First-principles data

Within r2SCAN + Boltzmann transport with electron-phonon scattering, CsCl-type LiPd (Pm-3m) (remark: this method missed its lab check on Hall coefficients for a constant mean free path) is found to have an ordinary low-field Hall coefficient R_H at 295 K (negative for electrons) of -1.07 ×10⁻¹⁰ m³/C and a phonon-limited μ_H(295 K) of 40 cm²/(V s). Within optB88-vdW//r2SCAN+rVV10, the reaction [C4H3N]H* + HfCl4 → [C4H3N]HfCl3* + HCl at a full inhibitor layer of pyrrole (bound by pyrrole → C4H4N* + ½ H2; 4.7 per nm²) on W (110), bare (1.48 nm² cell) (remark: not checked against measurements) is found to have a transition-state energy relative to the separated reactants of 0.70 eV, an activation barrier relative to the adsorbed state of 1.46 eV and a reaction energy including product desorption, relative to the separated reactants of 0.63 eV. the gas-phase dissociative electron attachment e⁻ + ZrCl2(NH2) → ZrCl2 + NH2⁻ was studied in r2SCAN-D4//ωB97X-D3(BJ) (remark: not checked against measurements), where its 0 K thermochemical threshold energy equals 3.89 eV. Within rev-vdW-DF2, transfer of C₆H₆ from adsorbed Ru(C₆H₆) to the Ru(0001) surface, leaving a Ru adatom (remark: this method puts whole depositions too far uphill) is found to have a surface reaction energy ΔE, each adsorbate in its own cell of -0.42 eV. the gas-phase dissociative ionization e⁻ + GaMe2F → GaMeF⁺ + CH3 + 2 e⁻ was studied in ωB97M-V//ωB97X-D3(BJ) (remark: not checked against measurements), where its 0 K thermochemical threshold energy equals 10.47 eV. Within RPBE, a cluster of 4 Sn atoms on the bare TiN(100) surface (unreacted with the surface) (remark: the same calculation in r2SCAN+rVV10 missed its lab check) is found to have an energy of the heaped or upright form less the flat-lying form of 0.21 eV. Co/Si-terminated CoSi(100) with one Co atom 0.9 Å below the surface replaced by O (O relaxes off the site) was studied in RPBE on rescaled rev-vdW-DF2 geometries (remark: the same calculation in rev-vdW-DF2 missed its lab check on pure metals; the clean slab may be magnetic), where its energy of substituting oxygen from gaseous H₂O less H₂ for cobalt, with the removed atom going to ferromagnetic solid cobalt equals 0.90 eV. The reaction Hf-N + HF → Hf-F + H-N of one molecule with one Hf-N bond in amorphous Hf2Si2O5N2 (at one 2.33 Å bond picked for a low transition state, with the attacked Hf bonded to 3 N and 2 O, and the leaving N to 2 Si and 2 Hf at angles of 85°, 87° and 141° to the bond) was studied in r2SCAN+rVV10 (remark: a learned potential made the glass; other bonds change too; the molecule falls apart with no barrier; the attacked bond doesn't fully break), where its change in zero-point energy on reaction (from the free molecule and the empty glass) equals 0.12 eV. Within HSE06 on r2SCAN geometries, a Ga atom (bonded to 4 O at 1.80 to 1.92 Å) in amorphous In-Ga-Zn oxide (In:Ga:Zn = 1:3:2) (defect-free, quenched sample 2) (remark: such values missed their lab check; a learned potential made the glass) is found to have a C_Q (e²qQ/h) of ⁷¹Ga of -20.7 MHz. chlorine incorporated at one Si lattice site 4.5 Å beneath the CoSi₂(111) surface (Si-terminated) was studied in RPBE on rescaled rev-vdW-DF2 geometries (remark: the same calculation in rev-vdW-DF2 missed its lab check on pure metals; the thin clean slab is slightly more stable with its upper planes slid), where its Cl_Si defect formation energy with chemical potentials fixed by gas-phase HCl minus ½ H₂ for Cl and the elemental solid for Si equals 3.60 eV and its solute segregation energy (zero at the corresponding site 6.1 Å deep, negative where this site is more stable) equals -0.02 eV. the step in which adsorbed CH₃CH(CH₃)NC and adsorbed O react to give adsorbed CH₃CH(CH₂)NC and adsorbed OH on Ni(111) was studied in harmonic transition-state theory on optB88-vdW//rev-vdW-DF2 (remark: the same calculation in rev-vdW-DF2 missed its lab check on barriers), where its base-10 logarithm of the per-site forward rate constant in s⁻¹ at 200 °C and unit coverages equals -3.6, its base-10 logarithm of the per-site forward rate constant in s⁻¹ at 300 °C and unit coverages equals -0.8, its base-10 logarithm of the per-site forward rate constant in s⁻¹ at 400 °C and unit coverages equals 1.1 and its log10 of the reverse rate constant in s⁻¹ at 300 °C, per site at unit coverages equals 4.9. Within r²SCAN, an O atom (bonded to 1 In and 3 Zn; 3.20 Å from the defect) at an O vacancy holding two H (charge +2; as one H on metal and a hydroxyl; the missing O was bonded to 2 In and 1 Ga; nearest metals Ga at 1.7 Å, In at 2.1 Å, Zn at 3.2 Å, In at 3.3 Å and Zn at 3.4 Å) in amorphous multicomponent oxide with In, Ga and Zn cations in a mole ratio of 5:1:6 (remark: such values missed their lab check; a learned potential made the glass) is found to have a NQCC C_Q for ¹⁷O of 3.52 MHz and a quadrupolar asymmetry parameter η_Q of 0.67. A surface O atom (bonded to 2 Si; 1.6 Å below the surface's top heavy atom; one of 5 alike) of α-quartz SiO2(10-10) with 7.6 vicinal silanols per nm² was studied in HSE06 ΔSCF on r2SCAN+rVV10 geometries (remark: its lab check passed, but had no case like this), where its O 1s photoelectron peak position on a vacuum-referenced binding-energy scale calibrated with one experimental line equals 538.38 eV and its O 1s BE shift from the substrate signal equals 0.30 eV. the aqueous In(OH)₂(H₂O)-PH₂ + HF reaction (In–P cleavage, InP cluster model) (3 further explicit waters, etchant at 1 mol/L, a path on which the metal first binds the new group) was studied in ωB97M-V/SMD//B3LYP-D4 (remark: this method missed its lab check; the metal has fewer neighbors than in many solids, so may react far more easily than its film; the metal may hold too few waters; ωB97M-V's barriers on metals are below measured ones), where its contribution of the gas-phase electronic energy to Δ‡G at T = 25 °C equals 181.7 kJ mol⁻¹, its ΔΔG‡_solv (continuum model, 25 °C) equals -81.9 kJ mol⁻¹, its ΔZPE term of the free-energy barrier ΔG‡ at 25 °C equals -17.5 kJ mol⁻¹, its thermal enthalpy term in the activation free energy at 25 °C equals 0.7 kJ mol⁻¹ and its entropy term (-TΔS) of the free energy barrier at 25 °C equals -0.8 kJ mol⁻¹. The reaction N-H* + HfCl4 → N-HfCl3* + HCl at a full inhibitor layer of butylamine (bound by BuNH2 → C4H11N*; 1.7 per nm²), less one molecule per cell, on amorphous Si₃N₄, surface groups: 4.3 NH₂/nm² + 4.3 NH/nm² (1.16 nm² cell) was studied in rev-vdW-DF2//r2SCAN+rVV10 (remark: not checked against measurements; its edge-sharing tetrahedra may be unusually reactive; one patch of a glass that a learned potential made; the slab has a lower form), where its reaction energy including product desorption, relative to the separated reactants equals -0.75 eV. The reaction Si-CH3 + HF → Si-F + CH4 of one molecule with one Si-CH3 bond in a-SiCN:H with 39 at.% H (modeled as Si₃₆N₂₂C₂₈H₅₄) (at the bond with the lowest transition state found) was studied in rev-vdW-DF2 on r2SCAN+rVV10 geometries (remark: barely checked against measurements; the glass is a bond-switching model; probably about 0.2 eV too low, to judge by coupled cluster on molecules), where its activation energy E_a from the lowest-energy pre-reaction state at the bond equals 1.70 eV. the gas-phase dissociation nPrSH → C2H5 + CH2SH (parent molecule: 1-propanethiol) was studied in r2SCAN-D4//ωB97X-D3(BJ) (remark: not checked against measurements), where its bond dissociation energy at 0 K equals 3.08 eV. the aqueous cleavage of the Si-N bond of Si(NH2)2F-NHSiH3 (a cluster model of silicon nitride) by water (helped by NH4⁺) (3 further explicit waters, etchant at 1 mol/L, associative path) was studied in ωB97M-V/C-PCM//B3LYP-D4 (remark: this method missed its lab check; ωB97M-V's Si-N barriers are far below those from measured etch rates), where its largest free energy barrier at 25 °C measured from the reactants or any preceding minimum equals 53.4 kJ mol⁻¹ and its lg(k/s⁻¹) per bond from Eyring theory at 25 °C and c(etchant) = 1 mol/L equals 3.4. Within r²SCAN, a Si dangling bond (backed by two Si and one O) near the interface of SiO2 on Si(001) (1.2 Å into the Si from interface 1, total charge 0, reaction: Si• + H2S → Si-SH + H) (remark: one path at one site in one model; the bonds that change differ from those named; the released atom ends up bonded, not free; only H's modes are counted; not checked against measurements) is found to have a ZPE(TS) − ZPE(initial state), H isotope of -0.158 eV, a ZPE(TS) − ZPE(initial state), D isotope of -0.112 eV, a ΔZPE‡_rev (H) of -0.115 eV, a zero-point shift of the backward barrier, ²H of -0.081 eV, a zero-point vibrational energy (ZPVE) correction to the energy of reaction, with H of -0.043 eV and a zero-point energy contribution to ΔE of reaction, with deuterium of -0.031 eV. Within r2SCAN with HSE06 band edges, interstitial Zn in BN (F-43m) (remark: a lower state may be missing; the guest may have taken a host atom's site; the host's gap may be too narrow) is found to have a transition level ε(2+/0) measured from the VBM of 3.15 eV and a transition level ε(2+/0) measured down from the CBM of 2.64 eV. an isolated neutral Y–Te atom pair (lowest electronic state found, relative to the separate atoms) was studied in scalar-relativistic ωB97M-V (remark: not checked against measurements), where its interaction potential at an internuclear distance of 1.4 Å equals 56.00 eV, its interaction potential at an internuclear distance of 1.5 Å equals 38.80 eV, its interaction potential at an internuclear distance of 1.6 Å equals 26.52 eV, its interaction potential at an internuclear distance of 1.8 Å equals 10.89 eV, its interaction potential at an internuclear distance of 2 Å equals 2.659 eV and its interaction potential at an internuclear distance of 2.2 Å equals -1.414 eV. Al,Ce-codoped t-Hf₀.₅Zr₀.₅O₂ (P42/nmc) with 12.5% Al and 6.25% Ce on the cation sublattice and 3.12% of O sites vacant for charge compensation (stress-free, one quasi-random Hf13Zr13Al4Ce2O62 cell) was studied in LDA (remark: the same calculation in r2SCAN+rVV10 missed its lab check; the tetragonal cell is distorted, and is tetragonal only on average), where its ε_r^S (static, mean) equals 27.7, its lowest principal static dielectric constant at constant strain equals 21.3, its intermediate principal static κ at fixed strain equals 28.6 and its greatest principal value of the static relative permittivity tensor at zero strain change equals 33.3. SrNiSn3 (I4mm) (r2SCAN structure) was studied in HSE06, where its ρλ along the a axis at constant λ equals 18.0 ×10⁻¹⁶ Ω m², its ρ₀λ product along c (constant mean free path approximation) equals 23.8 ×10⁻¹⁶ Ω m² and its resistivity times electron mean free path (same λ for all states, from the directional mean of the conductivity) equals 19.6 ×10⁻¹⁶ Ω m². Within DD-RSH-CAM, the Ru_{Zr} defect in monoclinic zirconia (P2₁/c, No. 14) is found to have an emission linewidth at 300 K for hole capture by the -1 charge state of 0.65 eV.